Calculated properties

When the (010) surface of TaMo5N9 (Cm) is calculated with r²SCAN, the surface energy γ is 2.2 J m-2.

We ran r²SCAN on the (001) surface of TiGeSb (P4/nmm) and found that its surface energy γ is 0.9 J m-2.

We ran PBEsol on the (11-20) surface of Co3ScB2 (P6/mmm) (spin polarisation off) and found that its surface energy γ is 2.9 J m-2.

When the (101) surface of Pd4Zr3P3 (Pnma) is calculated with r²SCAN, the surface energy γ is 1.8 J m-2.

We ran r2SCAN+rVV10 on the (01-11) surface of K2TeO3 (P-3) (remark: perhaps lowered by a distortion) and found that its surface energy γ is 0.4 J m-2.

When the (20-1) surface of TiTaMo (Cm) is calculated with r²SCAN, the surface energy γ is 2.3 J m-2.

We ran r²SCAN on the (100) surface of MgSrB2O5 (P2_1) and found that its surface energy γ is 0.8 J m-2.

We ran r2SCAN+U+rVV10 on the (103) surface of beta-V2O5 (P2_1/m) and found that its surface energy γ is 0.5 J m-2.